- NiMnAl₂O₆ (101̄4) surface (R3): r2SCAN+U (remark: may be polar) surface energy σ 1.8 J/m²
- SnBi (R3m): r2SCAN+rVV10 interlayer slip barrier per unit area 2.19 meV Å⁻², interlayer sliding barrier (at the harder gap if there are two) 2.19 meV Å⁻²